According to PBEsol, HfTiGe4 (space group Amm2) has a formation energy of -0.53 eV per atom. According to LDA, cubic Pt2Si (space group Fm-3m) has a density of states within about 0.2 eV of the Fermi level of 0.556 states/eV per atom and a mean Fermi velocity of 5.058 10⁵ m/s. At the PBEsol level, tetragonal Sc3Zn2Ga (space group P4/mmm) shows a formation energy of -0.48 eV per atom. At the HSE06 level, Pb5S4Te (space group R-3m) (-2% biaxial strain in the (11-20) plane) shows a strain normal to the (11-20) plane of 1.527 %. At the HSE06 level, trigonal ScAlWO6 (space group P-31c) shows a calculated band gap of 3.92 eV. At the PET-OMat-S (machine-learned potential) level, cubic Sc2IrAg (space group Fm-3m) shows a volume of 18.3 Å³ per atom. At the HSE06 level, trigonal CaTlO6I (space group P312) (on the lattice of BaTlO6I) shows a calculated band gap of 2.83 eV. According to r2SCAN, monoclinic RbLiCd3O4 (space group Cm) has a volume of 15.5 Å³ per atom. According to PET-OMat-S (machine-learned potential), tetragonal Y3Ni2Cu (space group P4/mmm) has a lowest optical phonon at the zone centre (negative if imaginary) of 60.17 cm⁻¹. According to r2SCAN, orthorhombic ScMoN3 (space group Ama2) (+4.5% biaxial strain in the (100) plane) has an energy relative to the unstrained cell of 23.71 meV/atom and a mean in-plane stress, positive in tension of 5.018 GPa. At the HSE12s level, cubic TaNiSi (space group F-43m) (at 10 GPa) shows a density of states within about 0.2 eV of the Fermi level of 0.490 states/eV per atom and a mean Fermi velocity of 5.310 10⁵ m/s. According to MACE-MPA-0 (machine-learned potential), tetragonal CsKOsO4 (space group I-4) has a shear modulus (Hill average) of 3.33 GPa, a Young's modulus (Hill average) of 9.41 GPa, an elastic constant C11 of 33.73 GPa, an elastic constant C12 of 15.09 GPa, an elastic constant C13 of 12.42 GPa and an elastic constant C33 of 22.30 GPa. At the EAM (force field) level, Pt2AgAu5 (space group I4/mmm) (-1% uniaxial strain along [110]) shows an energy relative to the unstrained cell of 0.290 meV/atom and a uniaxial stress, positive in tension of -0.567 GPa. According to r2SCAN, rhombohedral Mo2CrMn3 (space group R-3m) (+1% biaxial strain in the (0001) plane, other dimensions held) has a mean distance to the nearest neighbour of 2.475 Å, a shortest distance from Cr to its first shell of neighbours of 2.350 Å and a longest distance from Cr to its first shell of neighbours of 2.350 Å. According to PBEsol, TiAl3-type VPd3 (+2% biaxial strain in the (001) plane, other dimensions held) has a net magnetic moment of 0.12 μB per atom. At the HSE06 level, rhombohedral Cs3SbTe3 (space group R3m) shows a calculated smallest direct gap of 2.025 eV. At the r²SCAN+rVV10 level, HfS2 (space group P63mc) shows a calculated smallest direct gap of 2.216 eV. According to r2SCAN, orthorhombic ordered Sn0.25Si0.75O2 (space group Pmmm) has a formation energy of -2.45 eV per atom. According to HSE06, MoGe2C3 (space group P3m1) has a formation energy of 0.57 eV per atom. At the PBEsol level, tetragonal Li2BaTiO4 (space group I-42m) (remark: without LO-TO splitting) shows a highest zone-center phonon frequency of 712 cm⁻¹. According to rVV10, monoclinic In2PbGeTe2 (space group Cm) has a shortest distance from Ge to its first shell of neighbours of 2.678 Å and a longest distance from Ge to its first shell of neighbours of 2.758 Å. According to HSE06, orthorhombic LaNi2SbAs (space group Cmcm) has a formation energy of -0.89 eV per atom. At the SevenNet-0 (machine-learned potential) level, cubic MgSiF6 (space group Fm-3m) shows a bulk modulus of 88 GPa. According to r2SCAN, monoclinic CsNaSn2O3 (space group C2) (remark: without LO-TO splitting) has a highest zone-center phonon frequency of 670 cm⁻¹.